Calculated properties

[VASP (PBEsol, Makov-Payne)] four-coordinate vacancy with Nb and La neighbors in HfO2 (Δμ(O) = −4 eV): adiabatic detrapping energy of the first captured electron = 1.74 eV, ionic relaxation energy for the first excess electron = 1.11 eV, effective correlation energy U_eff = 0.303 eV
[VASP (PBEsol, Makov-Payne)] Si–vacancy complex in Y2O3 with the vacancy on an adjacent fourfold site at Δμ(O) = −2 eV: adiabatic detrapping energy of the first captured electron = 1.65 eV, ionic relaxation energy for the first excess electron = 0.774 eV, vertical trap depth of the first electron = 2.42 eV, effective correlation energy U_eff = 0.566 eV, E_B = 0.632 eV
[VASP (HSE06 single points, Freysoldt)] threefold vacancy beside Sr in ZrO2 at Δμ(O) = −2 eV: adiabatic detrapping energy of the first captured electron = 1.26 eV, ionic relaxation energy for the first excess electron = 0.932 eV, E_B = 1.65 eV